Q: What does LDA give for Sb substituting for Si (6-fold site) in Zr2Ni12Si7 (P-3) (1 in 14) (remark: doubtful: it includes the strain energy of another functional's geometry)?
A: The energy of substitution is 1.34 eV.

Q: What does AM05 give for substitutional scandium on the zirconium site (Sc_Zr) in Zr3Au2Al (Fd-3m) (1 in 12)?
A: The computed energy separation between the highest filled and lowest empty states is 0.000 eV.

Task: estimate the r2SCAN result for CuInSn (R-3m).
Answer: volume 21.4 Å3/atom

Q: What does optB86b-vdW give for the (100) surface of InAl2As2Sb (I-4m2) (10.6 Å film)?
A: The electron affinity χ is 4.36 eV.